First-principles data

baddeleyite-type hafnium oxide, (S_{O}–W_{Hf}) defect complex, charge 0, spin 1, on the O site with 3 Hf at a mean 2.08 Å, about C1 symmetry, nucleus: W with 6 O at 2.07 to 2.18 Å and 1 S at 2.28 Å, part of the defect and with the most spin
functional: HSE06
remark: transition-metal guests' couplings missed their lab check; much of the isotropic part may be the PAW potential's error; the PAW potential made test molecules' isotropic parts too large; the orbital term is left out, and may be large; the isotropic part lacks core polarization; in a test radical the isotropic part was over 25% off the all-electron value
A_iso(¹⁸³W): -162 MHz